When the reaction O-H* + Ta(NMe2)5 → O-Ta(NMe2)4* + HNMe2 (Ta(NMe2)5 = pentakis(dimethylamido)tantalum) at a full inhibitor layer of bis(dimethylamino)dimethylsilane (bound by SiMe2(NMe2)2 + H* → SiC4H12N* + C2H7N; 0.7 per nm²) on methylated amorphous SiO<sub>2</sub> as a model for SiOCH, with 2.8 Si–CH<sub>3</sub> nm⁻² and 1.4 OH nm⁻² (A = 1.45 nm², P = 10 Pa) is calculated with transition-state theory on optB88-vdW//r2SCAN+rVV10 (remark: not checked against measurements; from a constrained structure, not a true saddle; one patch of a glass that a learned potential made; the slab may have a lower form; with estimated vibrations), the log₁₀ of the net reaction rate per surface site (s⁻¹) at 150 °C, side reactions ignored is -2.5, the log₁₀ of the net reaction rate per surface site (s⁻¹) at 250 °C, side reactions ignored is -2.4 and the log₁₀ of the net reaction rate per surface site (s⁻¹) at 350 °C, side reactions ignored is -2.3.
We ran transition-state theory on r2SCAN+rVV10 on the reaction C4H12NSi* + H2O → C4H13NOSi + H* at a full inhibitor layer of bis(dimethylamino)dimethylsilane (bound by SiMe2(NMe2)2 + H* → SiC4H12N* + C2H7N; 1.8 per nm²) on OH-terminated amorphous Al<sub>2</sub>O<sub>3</sub> (7.2 OH nm⁻²) (A = 1.11 nm², P = 10 Pa) (remark: this method missed its lab check on layers' densities and losses; a higher saddle may lie on the way; one patch of a glass that a learned potential made; the slab has a lower form; with estimated vibrations) and found that its log₁₀ of the net reaction rate per surface site (s⁻¹) at 150 °C, side reactions ignored is -13.0, its log₁₀ of the net reaction rate per surface site (s⁻¹) at 250 °C, side reactions ignored is -10.4, its log₁₀ of the net reaction rate per surface site (s⁻¹) at 350 °C, side reactions ignored is -8.6 and its log₁₀ of the net reaction rate per surface site (s⁻¹) at 450 °C, side reactions ignored is -7.4.
We ran transition-state theory on optB88-vdW//r2SCAN+rVV10 on the reaction Hf(NEtMe)4 → Hf(NEtMe)3* + NEtMe* (Hf(NEtMe)4 = tetrakis(ethylmethylamido)hafnium) at a full inhibitor layer of acetic acid (bound by AcOH → C2H3O2* + ½ H2; 7.6 per nm²) on clean ruthenium (0001) surface (A = 1.57 nm², P = 10 Pa) (remark: not checked against measurements; a surface atom is drawn up, over an unknown barrier; from a constrained structure, not a true saddle; its electronic state is in doubt; the final products' energy is unknown; with estimated vibrations) and found that its log₁₀ of the net reaction rate per surface site (s⁻¹) at 150 °C, side reactions ignored is -66.3, its log₁₀ of the net reaction rate per surface site (s⁻¹) at 250 °C, side reactions ignored is -55.0 and its log₁₀ of the net reaction rate per surface site (s⁻¹) at 350 °C, side reactions ignored is -47.2.
When the reaction Ru(tmm)(CO)3 → Ru(tmm)(CO)2* + CO (Ru(tmm)(CO)3 = tricarbonyl(trimethylenemethane)ruthenium) on β-Si<sub>3</sub>N<sub>4</sub>(0001) with 6.0 OH/nm² and 6.0 NH/nm² (A = 1.50 nm², P = 10 Pa) is calculated with transition-state theory on ωB97M-V//r2SCAN+rVV10 (remark: r2SCAN+rVV10 missed its lab check on sticking probabilities; the slab has a lower form; with estimated vibrations), the log₁₀ of the net reaction rate per surface site (s⁻¹) at 150 °C, side reactions ignored is -13.2, the log₁₀ of the net reaction rate per surface site (s⁻¹) at 250 °C, side reactions ignored is -10.7, the log₁₀ of the net reaction rate per surface site (s⁻¹) at 350 °C, side reactions ignored is -9.0 and the log₁₀ of the net reaction rate per surface site (s⁻¹) at 450 °C, side reactions ignored is -7.7.
We ran transition-state theory on optB88-vdW//r2SCAN+rVV10 on the reaction HfCp(NMe2)3 → C11H22HfN3* + H* (by C-H scission; HfCp(NMe2)3 = (cyclopentadienyl)tris(dimethylamido)hafnium) at a full inhibitor layer of 1-hexyne (bound by BuCCH → C6H9* + ½ H2; 5.4 per nm²) on clean tungsten (110) surface (A = 1.48 nm², P = 10 Pa) (remark: not checked against measurements; from a constrained structure, not a true saddle; the final products' energy is unknown; with estimated vibrations) and found that its log₁₀ of the net reaction rate per surface site (s⁻¹) at 150 °C, side reactions ignored is -61.2, its log₁₀ of the net reaction rate per surface site (s⁻¹) at 250 °C, side reactions ignored is -50.8 and its log₁₀ of the net reaction rate per surface site (s⁻¹) at 350 °C, side reactions ignored is -43.8.